Simulation summary

L12 NiPt3 / PBEsol (remark: not the ground state) / density of states within about 0.2 eV of the Fermi level: 1.590 states/eV per atom / mean Fermi velocity: 2.971 10⁵ m/s / spin polarisation near the Fermi level: -43.81 % / largest spin moment on one atom: 0.751 μB
trigonal SnZr2CGe2 (space group No. 156) / vdW-DF-C09 / energy of formation: 0.16 eV per atom
triclinic Hf2ZrSnO8 (space group No. 1) / vdW-DF-C09 (remark: doubtful) / hole mass (harmonic mean over directions): 2.411 m_e
TiSnS3Se (space group P3m1), -4.5% biaxial strain in the (0001) plane / PET-OMat-S+D3(BJ) (machine-learned potential) / volume: 20.1 Å³ per atom
rhombohedral In3GaO6 (space group No. 146) / revTPSS / calculated smallest direct gap: 1.509 eV
hexagonal MoCo3 (space group No. 187), on the lattice of MoRu3 / PBEsol / density of states within about 0.2 eV of the Fermi level: 1.232 states/eV per atom / mean Fermi velocity: 2.806 10⁵ m/s / spin polarisation near the Fermi level: -44.82 % / largest spin moment on one atom: 1.822 μB
monoclinic HfMoO4 (space group No. 7) / PBEsol / volume: 10.8 Å³ per atom
orthorhombic BiSeI (space group No. 62), on the lattice of BiSI / PBEsol+D3 (remark: doubtful) / mean electron mass: 0.23 electron masses
tetragonal Zr3GeO8 (space group No. 121), +2.4% biaxial strain in the (001) plane / LDA / energy relative to the unstrained cell: 19.31 meV/atom / mean in-plane stress, positive in tension: 11.84 GPa
monoclinic Sc2AlGaO6 (space group No. 8) / PBEsol (remark: doubtful) / hole mass (harmonic mean over directions): 1.832 m_e
monoclinic YInSi2O7 (space group No. 5), -3% uniaxial strain along [001], other dimensions held / HSE06@PBE / calculated smallest direct gap: 5.403 eV
trigonal W2Mo2Se7Te (space group No. 156), +2% biaxial strain in the (0001) plane / HSE06@PBE / calculated band gap: 0.99 eV
trigonal NaMn2F6 (space group No. 150) / PBE+U / lattice constant a: 9.273 Å / lattice constant c: 4.803 Å
tetragonal CuIr (space group No. 123) / PBEsol / energy of formation: 0.28 eV per atom
3R-NbS2 / LDA (VWN) / density of states within about 0.2 eV of the Fermi level: 0.859 states/eV per atom / mean Fermi velocity: 2.548 10⁵ m/s
In3AlN2P2 (space group P3m1), on the lattice of Ga3AlN2P2 / PBEsol / mean distance to the nearest neighbour: 2.095 Å / mean distance from the In site to its first shell of neighbours: 2.065 Å